Computed values

compound & symmetry & method & remark & energy of formation [eV per atom] \\
\hline
Rb3CoH6 & Fm-3m, cubic & SevenNet-l3i5 (machine-learned potential) & - & -0.14 \\
Ag2MnGeSe4 & I-42m & HSE06 hybrid DFT & - & -0.47 \\
Rb2TiClBr5 & I4mm, tetragonal & rSCAN & doubtful: it includes the strain energy of another functional's geometry & -1.86 \\
FePt6Zn & P4/mmm, tetragonal & rSCAN & doubtful: it includes the strain energy of another functional's geometry & -0.33 \\
Pt2Ge3 & P6_3/mmc, hexagonal & r2SCAN meta-GGA & - & -0.36 \\
ScTiCoZn & P4mm, tetragonal & r2SCAN meta-GGA & - & -0.36 \\
CoB & P6_3/mmc, hexagonal & DFT (PBEsol) & - & -0.35 \\
Hf5Ga2Ge3 & R-3m, rhombohedral & MACE-MPA-0 (machine-learned potential) & - & -0.40 \\
Pd2AuAgSn4 & P-3m1, trigonal & mBEEF & - & -0.40 \\
MgIn2ZrN4 & Pmm2, orthorhombic & BLYP & doubtful: it includes the strain energy of another functional's geometry & -0.49 \\
Pd4Ag2ZnGa & P4/mmm, tetragonal & rMS-RPBEl & - & -0.43 \\
KVF2Cl2 & P4/mmm, tetragonal & r2SCAN meta-GGA & - & -2.57 \\
PtTa2Te5Se & Cm, monoclinic & r²SCAN+rVV10 & - & -0.44 \\
Cs3TaSe4 & I-42m, tetragonal & DFT (PBEsol) & - & -1.03 \\
Ta3TiW2Pt2 & I4mm, tetragonal & r2SCAN meta-GGA & - & -0.41 \\
K2TaBiSe6 & R3, rhombohedral & PET-OMat-S (machine-learned potential) & doubtful: the cells may differ in a second way, such as a distortion that only some of them made, so their differences needn't come from the stated change & -0.57 \\